Computed values

DFT-r2SCAN predicts that CaBi2O5 (Cmcm, no. 63) (remark: In frozen waves, with the same functional and other k-points, the mode nearest to the one at 1i cm⁻¹ lies at 33, so that frequency is doubtful) has a pressure coefficient dω/dp of the highest optical phonon of 7.8 cm-1/GPa, a −∂ln ν/∂ln V for the topmost phonon mode of 1.42, a lowest mode Grüneisen constant from 50 cm-1 upwards of -1.9 and a bulk modulus B of 104 GPa.